When orthorhombic Au2CuPdIn3Sn (Pmm2, orthorhombic) (3 + 3 superlattice) is calculated with PBE, the ρ_calc is 10.42 g/cm³, the mean distance to the closest neighbouring atom is 2.787 Å, the lattice constant a is 3.602 Å, the lattice constant b is 12.90 Å, the unit-cell parameter c is 10.56 Å and the avg. distance from Cu to its 9 NNs is 2.807 Å.

We ran PBEsol on trigonal Zr3Nb3Hg2 (P321, trigonal) (3 + 3 superlattice) and found that its ρ_calc is 10.19 g/cm³, its mean distance to the closest neighbouring atom is 2.736 Å, its lattice constant a is 7.592 Å, its unit-cell parameter c is 9.338 Å, its avg. distance from Zr to its 14 NNs is 3.157 Å and its avg. distance from Nb to its 14 NNs is 3.093 Å.

We ran PBE on tetragonal La2Pt4AlGeSi2 (P4mm, tetragonal) (1 + 1 superlattice) and found that its ρ_calc is 10.53 g/cm³, its mean distance to the closest neighbouring atom is 2.654 Å, its lattice constant a is 4.366 Å, its unit-cell parameter c is 10.05 Å, its avg. distance from Ge to its 5 NNs is 2.561 Å and its avg. distance from Al to its 5 NNs is 2.550 Å.

We ran rev-vdW-DF2 on monoclinic SnGe3TeSe2S (Pm, monoclinic) (3 + 3 superlattice) and found that its ρ_calc is 5.420 g/cm³, its mean distance to the closest neighbouring atom is 2.602 Å, its lattice constant a is 4.481 Å, its lattice constant b is 3.993 Å, its unit-cell parameter c is 33.61 Å and its lattice parameter β (conventional cell) is 90.36 degrees.

We ran r2SCAN on HfZrSnSiO8 (Pmm2) (2 + 2 superlattice) and found that its ρ_calc is 6.280 g/cm³, its mean distance to the closest neighbouring atom is 1.836 Å, its lattice constant a is 6.711 Å, its lattice constant b is 6.714 Å, its unit-cell parameter c is 6.390 Å and its avg. distance from Hf to its 4 NNs is 2.118 Å.

When cubic TiPtSi (F-43m, cubic) is calculated with PBE, the ρ_calc is 8.758 g/cm³, the mean distance to the closest neighbouring atom is 2.556 Å, the lattice constant a is 5.902 Å and the avg. distance from Si to its 4 NNs is 2.556 Å.